Computed values

monoclinic ZrO2 [P21/c], Ga on Zr's site next to Nb on Zr's site, charge +1, spin 1/2, about C1 symmetry, nucleus: Zr with 7 O at 2.04 to 2.27 Å, 2.27 Å from the atom with the most spin by r²SCAN on HSE06 geometries (remark: a lower, rearranged state exists; the isotropic part is numerically unsure by about 3 MHz; the isotropic part lacks core polarization; in a test radical the isotropic part was over 25% off the all-electron value) → ⁹¹Zr isotropic hyperfine coupling constant 9.36 MHz